* trigonal W$_{6}$Zr$_{7}$O$_{30}$ [P3]: HSE06 electronic DOS in a window of about ±0.4 eV centered on the Fermi energy 0.149 states/eV per atom
* tetragonal CdAgAsS$_{4}$ [I$\bar{4}$]: PBEsol lowest ω$_{opt}$(Γ) (< 0 if imaginary) 42.57 cm-1, average high-frequency dielectric constant 6.660, orientationally averaged refractive index in the long-wavelength limit 2.581